Simulation summary

Crystal	Method	Remark	Shortest Au-Au distance [Å]
Σ11 (441)/(-2-25)[1-10] asymmetric tilt grain boundary in fcc Au	DFT (r2SCAN)	a lower structure may exist; may depend on the cell's size	2.71